DFT results

When CaH4O2Br2 (space group C2/m) is calculated with PBEsol, the density is 2.344 g/cm³, the mean distance to the nearest neighbour is 1.422 Å, the lattice constant a is 9.701 Å, the lattice constant b is 9.049 Å, the lattice constant c is 4.223 Å and the β of the conventional cell is 115.6 °.
We ran PBEsol on Ga3La2C (space group Imm2) and found that its density is 6.932 g/cm³, its mean distance to the nearest neighbour is 2.467 Å, its lattice constant a is 3.946 Å, its lattice constant b is 8.936 Å, its lattice constant c is 6.780 Å and its mean distance from the Ga site to its 3 nearest neighbours is 2.328 Å.